Compound  Symmetry  Theory  Result
Pb2SnCl6  P4_2/mnm  r2SCAN+SOC  SOC-induced valence-band spin splitting 0.00 meV; α (VB spin splitting) 0.00 eV Å; energy separation of the spin-split conduction bands 0.00 meV; spin-splitting parameter α of the conduction band 0.00 eV Å
Ca3P2  P-3m1  r2SCAN+SOC  SOC-induced valence-band spin splitting 0.00 meV; α (VB spin splitting) 0.00 eV Å; energy separation of the spin-split conduction bands 0.00 meV; spin-splitting parameter α of the conduction band 0.00 eV Å
sillimanite-type LiZn(SO4)F  -  r2SCAN+SOC  SOC-induced valence-band spin splitting 0.00 meV; α (VB spin splitting) 0.00 eV Å; energy separation of the spin-split conduction bands 0.00 meV; spin-splitting parameter α of the conduction band 0.00 eV Å
CaLaON  P4/mmm  r2SCAN+SOC  SOC-induced valence-band spin splitting 0.00 meV; α (VB spin splitting) 0.00 eV Å; energy separation of the spin-split conduction bands 0.00 meV; spin-splitting parameter α of the conduction band 0.00 eV Å
Ag2TeO3  P2_1/c  r2SCAN+SOC  SOC-induced valence-band spin splitting 0.00 meV; α (VB spin splitting) 0.00 eV Å; energy separation of the spin-split conduction bands 0.00 meV; spin-splitting parameter α of the conduction band 0.00 eV Å
Hf2ON2  P1  r2SCAN+SOC  SOC-induced valence-band spin splitting 16 meV; energy separation of the spin-split conduction bands 0.00 meV; spin-splitting parameter α of the conduction band 0.09 eV Å
Cs2ZnP2Se6  P-1  r2SCAN+SOC  SOC-induced valence-band spin splitting 0.00 meV; α (VB spin splitting) 0.00 eV Å; energy separation of the spin-split conduction bands 0.00 meV; spin-splitting parameter α of the conduction band 0.00 eV Å
C9H7CrO3  P-1  r2SCAN+SOC  SOC-induced valence-band spin splitting 0.00 meV; α (VB spin splitting) 0.00 eV Å; energy separation of the spin-split conduction bands 0.00 meV; spin-splitting parameter α of the conduction band 0.00 eV Å
PbZrGeO5  C2/c  r2SCAN+SOC  SOC-induced valence-band spin splitting 0.00 meV; α (VB spin splitting) 0.00 eV Å; energy separation of the spin-split conduction bands 0.00 meV; spin-splitting parameter α of the conduction band 0.00 eV Å
Ti3Pt4Bi2Sb2  I-42m  r2SCAN+SOC  SOC-induced valence-band spin splitting 7 meV; α (VB spin splitting) 0.26 eV Å; energy separation of the spin-split conduction bands 0.00 meV; spin-splitting parameter α of the conduction band 0.09 eV Å
CaAg2(CO3)2  R-3  r2SCAN+SOC  SOC-induced valence-band spin splitting 0.00 meV; α (VB spin splitting) 0.00 eV Å; energy separation of the spin-split conduction bands 0.00 meV; spin-splitting parameter α of the conduction band 0.00 eV Å
Sr3Ga10GeO20  C2/m  r2SCAN+SOC  SOC-induced valence-band spin splitting 0.00 meV; α (VB spin splitting) 0.00 eV Å; energy separation of the spin-split conduction bands 0.00 meV; spin-splitting parameter α of the conduction band 0.00 eV Å
SrAgPoF  P4/nmm  r2SCAN+SOC  SOC-induced valence-band spin splitting 0.00 meV; α (VB spin splitting) 0.00 eV Å; energy separation of the spin-split conduction bands 0.00 meV; spin-splitting parameter α of the conduction band 0.00 eV Å
Li6BiSb  R-3m  r2SCAN+SOC  SOC-induced valence-band spin splitting 0.00 meV; α (VB spin splitting) 0.00 eV Å; energy separation of the spin-split conduction bands 0.00 meV; spin-splitting parameter α of the conduction band 0.00 eV Å
Rb2MoO3(SeO3)  Pnma  r2SCAN+SOC  SOC-induced valence-band spin splitting 0.00 meV; α (VB spin splitting) 0.00 eV Å; energy separation of the spin-split conduction bands 0.00 meV; spin-splitting parameter α of the conduction band 0.00 eV Å
4H-AlN  P6_3mc  r2SCAN+SOC  SOC-induced valence-band spin splitting 0.00 meV; energy separation of the spin-split conduction bands 0.00 meV